Q: What does PET-MAD-S 1.6 (machine-learned potential) give for Ta2Ti3Nb4 [Fmmm, orthorhombic]?
A: The compression modulus is 120 GPa.